Computed values

- Cr$_2$LuO$_8$Y (space group I$\bar{4}$m2), spins ferromagnetic: optB86b-vdW density of states within about 0.4 eV of the Fermi level 0.416 states/eV per atom, spin polarisation near the Fermi level 93.41 %, largest spin moment on one atom 0.913 μB
- Bi$_3$O$_2$Pb$_7$ (space group I4/mmm): vdW-DF-C09 (remark: doubtful) density of states within about 0.4 eV of the Fermi level 0.319 states/eV per atom
- Ge$_6$HfNi$_6$ (space group P6/mmm): r²SCAN density of states within about 0.4 eV of the Fermi level 0.550 states/eV per atom, shear modulus (Hill average) 70.23 GPa, Young's modulus (Hill average) 184.9 GPa, elastic constant C11 237.5 GPa, elastic constant C12 120.8 GPa, elastic constant C13 107.8 GPa
- CrRhNi2 (space group I-4m2): SOGGA11 density of states within about 0.4 eV of the Fermi level 1.313 states/eV per atom, largest spin moment on one atom 0.965 μB
- Li$_7$Nb$_{12}$O$_{24}$ (space group P$\bar{1}$): HSE (remark: doubtful: the cell isn't fully relaxed) density of states within about 0.4 eV of the Fermi level 0.171 states/eV per atom
- PdSnSe4 (space group P21/c): LDA density of states within about 0.4 eV of the Fermi level 0.462 states/eV per atom, energy relative to the C2/m structure 116.4 meV/atom
- CoGe$_2$IrTa$_2$ (space group Pmc2$_1$), -1.2% biaxial strain in the (100) plane: r2SCAN-L (remark: doubtful: the average over energy may be far from the value at the Fermi level itself, and can even change the other way) density of states within about 0.4 eV of the Fermi level 0.445 states/eV per atom
- S$_2$Sb (space group Pa$\bar{3}$): r2SCAN+D4 density of states within about 0.4 eV of the Fermi level 0.588 states/eV per atom
- cubic palladium diselenide: TPSS density of states within about 0.4 eV of the Fermi level 0.563 states/eV per atom
- CdPrRbSe$_3$ (space group Cmcm): GGA-PBEsol density of states within about 0.4 eV of the Fermi level 0.934 states/eV per atom, spin polarisation near the Fermi level 99.99 %, largest spin moment on one atom 2.035 μB
- Cu$_3$In$_4$Ni$_5$ (space group P3m1), at 16 GPa: LDA density of states within about 0.4 eV of the Fermi level 0.501 states/eV per atom
- Mn2Ru2PdPt5Ni6 (space group Fmm2): GGA-PBEsol density of states within about 0.4 eV of the Fermi level 1.313 states/eV per atom, spin polarisation near the Fermi level -2.86 %, largest spin moment on one atom 3.590 μB